First-principles data

1. cubic Y2O3 (space group Ia-3), Ca on Y's site next to N on O's site, charge +2, spin 1, on the Y site with 6 O at a mean 2.28 Å, about C1 symmetry, nucleus: Y with 5 O at 2.16 to 2.31 Å and 1 N at 2.70 Å, 2.7 Å from the atom with the most spin: DD-PBE0 on HSE06 geometries (remark: the isotropic part lacks core polarization) ⁸⁹Y isotropic hyperfine coupling constant -2.69 MHz, ⁸⁹Y dipolar hyperfine coupling constant T (A∥ = A_iso + 2T) -1.03 MHz